crystal	space group	case	functional	remark	result
Sn-doped polar orthorhombic (Pca2_1) Hf0.5Zr0.5O2 with Sn on 6.25% of the cation sites and uncompensated vacancies on 1.56% of the O sites	-	at zero stress, single quasirandom Hf15Zr15Sn2O63 supercell without domain walls, tensor axes: 1 long axis, 3 along P (P = 0 in fluorite)	r2SCAN+rVV10	not checked against measurements	elastic stiffness constant C44 87 GPa; elastic stiffness constant C55 85 GPa; elastic stiffness constant C66 121 GPa
wurtzite ZnO	P63mc	N on O's site, charge -1, C3v symmetry, local vibrational mode: the 2nd highest of 3, mainly a stretch of Zn-N	HSE06 at r2SCAN's lattice	its lab check passed, but had no case like this	mode frequency (harmonic) 636 cm⁻¹
clean Ru(0001) surface	-	reaction [C5H6O2]H* + RuCpEt(CO)2 → [C5H6O2]Ru(C5H5)(CO)2* + C2H6 (RuCpEt(CO)2 = dicarbonyl(cyclopentadienyl)(ethyl)ruthenium) at a full inhibitor layer of acetylacetone (enol) (bound by Hacac → C5H7O2* + ½ H2; 2.5 per nm²), 1.57 nm² periodic slab model	optB88-vdW//r2SCAN+rVV10	not checked against measurements	ETS relative to the separated reactants 1.19 eV; activation barrier relative to the adsorbed state 2.13 eV; energy change of reaction from isolated reactants to adsorbed products -0.34 eV
InGaZnO4 (amorphous, bare surface)	-	surface Ga atom (bonded to 3 O, and to F of the adsorbate; 1.8 Å below the adsorbate-free surface's top heavy atom) beside reacted XeF2 (split into Xe (on Zn) and 2 × F (on Ga)), areal coverage of 0.86 per square nanometer	PBEsol ΔSCF on r2SCAN+rVV10 geometries	its lab check passed, but had no case like this; one small patch, and a learned potential made the glass; its calibration, in a metal, may not carry over; other products may be lower	Ga 2p3/2 XPS peak position on a binding-energy scale zeroed at the adsorbate-free surface's vacuum level and calibrated with one measured line 1123.23 eV
bare W(110)	-	reaction SiH(NMe2)3 → SiH(NMe2)2* + NMe2* (SiH(NMe2)3 = tris(dimethylamino)silane), 1.13 nm² cell	rev-vdW-DF2//r2SCAN+rVV10	not checked against measurements	energy change of reaction from isolated reactants to adsorbed products -2.99 eV
bixbyite In2O3	Ia-3, no. 206	point defect Cl_O, net charge +1 per defect, number density 1 x 10^20/cm^3, scattering by free charge carriers excluded	HSE06 (partly with r2SCAN force constants) + T-matrix and Boltzmann transport	the same calculation in r2SCAN missed its lab check on dopants that give free carriers; the defect's scattering is probably a little low	LTC at room temperature with the defect modelled solely by changes in interatomic force constants 11.7 W/(m K)
halite-type AlN with chromium replacing 4.17% of the host cations	-	unstressed, disorder represented by a single Al46Cr2N48 quasirandom cell	DFT-PBEsol	not checked against measurements	unit-cell dimension a 4.049 Å
2H-AlN	-	point defect Ru_Al, total spin moment of 1 μB in the 0 charge state and 2 μB in the -1 charge state	DFT-r2SCAN	the spin is unsure; from an extrapolated curve; such barriers missed their lab check, and real ones can be far lower	classical hole capture barrier at charge -1 from the configuration coordinate diagram 2.13 eV
BaCu2As2	I4/mmm, no. 139	at the r2SCAN equilibrium geometry	HSE06 + Boltzmann transport with a constant mean free path	the same calculation in r2SCAN missed its lab check	295 K Hall concentration (unsigned, from the mean Hall coefficient) 4.93 ×10²² cm⁻³; μH/λ at 295 K (mean free path λ in nm) 0.770 cm² V⁻¹ s⁻¹
a free-standing (001) film of 6 cation layers cut from brookite (Pbca) TiO2	-	indexed on a 9.2 × 5.4 × 5.1 Å cell, with 2 × (O replaced by NH) on each face per 50 Å² cell	one-shot HSE06 on r2SCAN+rVV10 orbitals and geometries	not checked against measurements	E_surf (mean of both faces, relative to the crystal and free NH3 and H2O at 0 K) 1.60 J/m2; total-energy change per substitution of NH for O on the bare film, with uptake of NH3 and release of H2O (negative when energetically favoured) 1.026 eV
gaseous ZrEt4⁻	-	doublet, anion of: tetraethylzirconium	ωB97X-D3(BJ)	-	Zr Hirshfeld charge 0.50 e; Hirshfeld partial charge of each Et group -0.37 e; Hirshfeld atomic spin population of zirconium 0.78; Hirshfeld spin population on each ethyl ligand 0.05
the aqueous cleavage of the Sc-O bond of Sc(OH)F(H2O)-OSc(OH)2(H2O) (a cluster model of Sc2O3) by HCl	-	3 further explicit waters, etchant at 1 mol/L, its parts already together, a path on which the metal first binds the new group	B3LYP-D4/C-PCM	this method missed its lab check; the metal has fewer neighbors than in many solids, so may react far more easily than its film; the metal may hold too few waters; ωB97M-V's barriers on metals are below measured ones; forms with a further bridge, which can be much lower, were left out	increase in Gibbs energy at 25 °C across the pair of points setting the barrier in ωB97M-V 50.9 kJ/mol